DFT results

Crystal; Space group; Case; Functional; Remark; Result
gas-phase dissociative electron attachment e⁻ + SiH3(tBu) → SiH2(tBu) + H⁻; -; -; PBE0-D3(BJ)//ωB97X-D3(BJ); not checked against measurements; thermochemical reaction threshold ΔE(0 K) 3.14 eV
ferroelectric orthorhombic HfO₂; -; C(O) center, charge -1, spin 1/2, on the O site with 4 Hf at a mean 2.18 Å, about C1 symmetry, nucleus: Hf with 6 O at 2.09 to 2.31 Å and 1 C at 2.21 Å, 2.21 Å from the atom with the most spin; HSE06; "the electron may be partly the host's own; the isotropic part lacks core polarization"; "¹⁷⁷Hf A-tensor eigenvalue of smallest magnitude 70.8 MHz; principal component of A(¹⁷⁷Hf) with the second-largest magnitude 72.0 MHz; ¹⁷⁷Hf HFC principal value A_ii (greatest in magnitude) 106 MHz"
Ag(111)/w-AlN(0001)/Ag(111) capacitor in short circuit; -; 8 cation planes thick, fcc Ag strained to fit the film, abrupt single-domain model; r²SCAN+rVV10; not checked against measurements; mean bulk cation–anion polar displacement along the out-of-plane direction 0.59 Å
amorphous In-Zn oxide (In:Zn = 1:1); -; "O atom (bonded to 2 In and 2 Zn; 3.74 Å from the defect) at interstitial H (charge -1; as a hydroxyl; nearest metals In at 2.6 Å, In at 2.7 Å, In at 2.7 Å, Zn at 2.9 Å and Zn at 3.1 Å)"; HSE06 on r²SCAN geometries; "such values missed their lab check; a learned potential made the glass; metals trap two of the electrons, and in HSE06 such forms are almost never as stable as charge +1; includes a lasting rearrangement of the glass"; ¹⁷O quadrupolar coupling constant C_Q 2.34 MHz
gas-phase ion-pair formation e⁻ + GaH(OMe)2 → GaH(OMe)⁺ + OCH3⁻ + e⁻; -; -; CCSD(T)//ωB97X-D3(BJ); not checked against measurements; thermochemical reaction threshold ΔE(0 K) 9.53 eV
the gas-phase dissociation MoCl4(OtBu)⁺ (rearranged) → MoCl3(OtBu)⁺ + Cl; -; -; ωB97M-V//ωB97X-D3(BJ); not checked against measurements; E_diss at 0 K 1.95 eV
gas-phase dissociative electron attachment e⁻ + n-C5H12 → CH3CH2CHCH2CH3⁻ + H; -; parent molecule: pentane; B2GP-PLYP-D3(BJ)//ωB97X-D3(BJ); not checked against measurements; thermochemical reaction threshold ΔE(0 K) 4.20 eV
AlMe3 adsorbed on hydroxylated α-Al2O3(1-102), with 4.1 terminal OH and 4.1 bridging OH per nm²; -; coverage 0.82 per nm², intact; r²SCAN+rVV10; "not checked against measurements; at best metastable, as a reacted form is lower in r2SCAN+rVV10"; adsorption energy relative to ½ Al2Me6 -1.32 eV
monoclinic (P21/c) HfO2 with Al on 3.12% of the cation sites and F on 1.56% of the anion sites; -; stress-free, one quasi-random Hf31AlO63F cell; LDA; not checked against measurements; theoretical E_g (counting any defect levels) 3.93 eV
D024 ZrPt3; P63/mmc; r2SCAN structure; r²SCAN+SOC; -; "product of bulk resistivity and electron mean free path for current along a, with constant mean free path 96.8 ×10⁻¹⁶ Ω m²; (ρ₀λ)_c, constant mean free path 43.6 ×10⁻¹⁶ Ω m²; product of bulk resistivity and electron mean free path ρ_0λ (constant λ, conductivity averaged over directions) 68.8 ×10⁻¹⁶ Ω m²"
polar Pca2₁ ZrO₂ containing Gd on 6.25% of cation sites together with compensating O-site vacancies on 1.56% of O sites; -; (111) film at +2% biaxial strain, one quasi-random Zr30Gd2O63 cell, uniform polarization reversal with oxygen crossing the cation planes, through Pbcm; HSE06 on r²SCAN+rVV10 geometries; 4f levels left out; theoretical E_g (at the transition state) 4.77 eV
gaseous AlH3(NHMe2); -; name: (dimethylamine)trihydridoaluminium; ωB97X-D3(BJ); -; zero-point energy correction 3.182 eV
chromium–xenon neutral-atom pair in isolation; -; lowest electronic state found, head-on collision, by centre-of-mass energy; scalar-relativistic MP2; "not checked against measurements; less sure, as one determinant describes the pair poorly"; "closest-approach distance at 10 eV 1.766 Å; closest-approach distance at 3000 eV 0.4404 Å"
TiN(100) + 8.4 H/nm² (adsorbed on the bare surface); -; reaction H(g) → H(surface), 0.71 nm² cell; RPBE//r²SCAN+rVV10; "not checked against measurements; a rebuilt layer, which a real surface needn't reach"; mean differential reaction energy over the range from zero to this coverage -2.17 eV
a-InZnO (In:Zn = 1:5); -; "Zn atom (bonded to 3 O; 1.66 Å from the defect) at an O vacancy (charge 0; the missing O was bonded to 1 In and 4 Zn; nearest metals Zn at 1.7 Å, Zn at 1.7 Å, In at 2.3 Å, Zn at 2.3 Å and Zn at 2.4 Å)"; LAK on r²SCAN geometries; "such values missed their lab check; a learned potential made the glass; it may ionize in a larger cell; the sign means little, as η is near 1"; ⁶⁷Zn NQCC (C_Q) 17.7 MHz
Ag self-diffusion in bulk fcc Ag; -; -; RPBE; the same calculation in r2SCAN missed its lab check; E_a (diffusion, incl. any defect formation) 1.18 eV
Rh(CH₂CHCH)(CO)₂(ads) → Rh(CO)₂(ads) + CH₂CHCH(ads) on Rh(211); -; -; rev-vdW-DF2; this method missed its lab check; activation energy (E_a) relative to the adsorbed reactant state 0.31 eV
amorphous-phase InGaZnO₄; -; "Ga atom (bonded to 4 O; 3.88 Å from the defect) at interstitial H (charge -1; as H on metal; nearest metals Zn at 1.7 Å, Zn at 1.7 Å, Ga at 2.8 Å, Zn at 3.4 Å and Ga at 3.5 Å)"; r²SCAN; "not checked against measurements; a learned potential made the glass; usually not the lowest form at this charge; includes a lasting rearrangement of the glass; without the cell's charged background, about 0.2 eV higher per unit of positive charge; with the core hole its sign may differ"; "initial-state Ga 1s core-level binding energy shift relative to the Ga average in the defect-free film -0.11 eV; ΔE_B(Ga 1s, initial state) with respect to the same site in the defect-free cell 0.05 eV"
H-precovered Si(001)-(2×1), reaction site excepted, with one Sb atom as the nearest non-bonded top-layer neighbour of like type; -; reaction SiH2Cl2(g) → SiH2Cl* + Cl* (dissociative adsorption) at the two atoms of one dimer (bare Si and bare Si), no H on Sb, 2.36 nm² cell; r²SCAN+rVV10; -; "difference in zero-point energy between the transition state and the adsorbed state -0.01 eV; zero-point vibrational energy (ZPVE) correction to the TS energy, relative to the separated reactants 0.00 eV; zero-point vibrational energy (ZPVE) correction to the adsorption energy of the reactant before it reacts 0.01 eV; change in the product's energy relative to the separated reactants on including ZPE 0.02 eV"
Si dangling bond (backed by two N and one O) with added F near the interface of Si4O5N2 on Si(001); -; 1.9 Å into the amorphous Si4O5N2 from interface 1; HISS; "one site in one model; shallow levels aren't counted; a lower structure may be missing"; q for all E_F within the Si band gap 0.00 e
the gas-phase reaction Al(CH3CH(CH3)O)(CH3)2 + Si(NH2)4 → Al(NHSi(NH2)3)(CH3)2 + CH3CH(CH3)OH; -; "second reactant: a molecular model of an amino group; surface modeled: silicon nitride"; ωB97X-D3(BJ); the new group bends back onto the metal, which a surface may not allow; "r_Al–N (new bond in product 1) 1.86 Å; MBO(Al–N) for the new bond in the first product 0.82; first product's Hirshfeld charge on aluminum 0.47 e"
gas-phase dissociation AlMe(hfac) → AlMe + hfac; -; hfac: hexafluoroacetylacetonato; r²SCAN-D4//ωB97X-D3(BJ); not checked against measurements; bond dissociation energy D_0 5.49 eV
gas-phase dissociative ionization e⁻ + PhCF3 → C7H5F2⁺ (SMILES F[C](F)c1ccccc1) + F + 2 e⁻; -; parent molecule: trifluoromethylbenzene; r²SCAN-D4//ωB97X-D3(BJ); -; thermochemical reaction threshold ΔE(0 K) 11.82 eV
the reaction Mo((CH3)3CN)2(N(CH3)2)2* → Mo((CH3)3CN)(N(CH3)2)2* + (CH3)3CN* on Mo(111); -; -; RPBE//rev-vdW-DF2; -; "activation energy (E_a) relative to the adsorbed reactant state 0.02 eV; saddle-point energy with respect to the gaseous reactant -0.33 eV"
Al(N(CH₃)₂)2F on the Al termination of RuAl(100); -; -; RPBE//rev-vdW-DF2; the same calculation in rev-vdW-DF2 missed its lab check on binding energies; "Gibbs adsorption energy within the harmonic approximation at 200 °C and 10 Pa -0.32 eV; Gibbs adsorption energy within the harmonic approximation at 300 °C and 10 Pa 0.01 eV; Gibbs adsorption energy within the harmonic approximation at 400 °C and 10 Pa 0.34 eV"
non-crystalline In–Ga–Zn oxide with [In]:[Ga]:[Zn] = 2:2:1; -; "O atom (bonded to 2 In and 1 Ga; 1.65 Å from the defect) at interstitial H (charge -1; as a hydroxyl; nearest metals In at 2.6 Å, Ga at 2.7 Å, In at 2.8 Å, In at 2.9 Å and In at 2.9 Å)"; LAK on r²SCAN geometries; "such values missed their lab check; a learned potential made the glass; the structure isn't a minimum in HSE06; metals trap two of the electrons, and in HSE06 such forms are almost never as stable as charge +1; includes a lasting rearrangement of the glass"; ¹⁷O quadrupolar coupling constant C_Q -4.04 MHz
H interstitial near the amorphous SiO₂/amorphous InGaZnO₄ interface; -; 3.5 Å into the amorphous InGaZnO4 from interface 1, bonded to 1 O at charge +1, bonded to 1 Ga at charge -1; HISS; "one site in one model; one charge is only metastable; the glass itself may hold the carrier; its depth differs with its charge; the same calculation in HSE06 missed its lab check"; Fermi level above the amorphous InGaZnO₄ VBM at which charge states +1 and -1 have equal formation energy 4.24 eV
O vacancy near the interface of Hf₀.₅Zr₀.₅O₂/SiO₂ on Si(001); -; 2.2 Å into the amorphous SiO2 from interface 1, the upper (001) face of Si against SiO2, at a site bonded to 2 Si; r²SCAN; "one site in one model; shallow levels aren't counted"; q for all E_F within the Si band gap 0.00 e
the reaction N2H4* → NH2NH* + H* on Ru(0001) precovered with 0.6 cymene per nm²; -; 1.59 nm² cell, cymene: p-cymene; rev-vdW-DF2; -; "stretched N-H bond length in the TS geometry (bond breaking) 1.50 Å; TS imaginary mode frequency with a frozen slab (absolute value) 1239 cm^-1; total net Bader charge of the adsorbed species in the TS geometry -0.19 e; ΔE_ZPE‡ for the forward reaction -0.26 eV"
Al-site W at the [11̄0] symmetric tilt Σ3 (112) grain boundary in CsCl-type RhAl; -; one solute atom per 0.87 nm²; r²SCAN; not checked against measurements; "Rice-Wang strengthening energy per solute atom (positive = strengthening, negative = embrittling), solute left at its as-cleaved site 0.64 eV; areal change in separation energy caused by the solute, with no solute rearrangement to other sites on the fracture surface 0.12 J/m²; surface binding energy of the solute with respect to a substitutional site in bulk RhAl, solute left in place on cleavage, negative for binding -0.27 eV"
aluminum–cadmium neutral-atom pair in isolation; -; lowest electronic state found, spin-unrestricted; scalar-relativistic r²SCAN; -; "difference between the numbers of majority- and minority-spin electrons at 0.5 Å 1; difference between the numbers of majority- and minority-spin electrons at 0.6 Å 1; difference between the numbers of majority- and minority-spin electrons at 0.7 Å 1; difference between the numbers of majority- and minority-spin electrons at 0.8 Å 3; difference between the numbers of majority- and minority-spin electrons at 0.9 Å 3; difference between the numbers of majority- and minority-spin electrons at 1 Å 3"
the gas-phase oxidative addition Pt(PF3)3 + HCl → PtHCl(PF3)3; -; -; PW6B95-D3(BJ)//ωB97X-D3(BJ); the same calculation in ωB97M-V missed its lab check on activation energies; ΔH‡(298 K) relative to separated reactants on the singlet surface 56.2 kJ mol⁻¹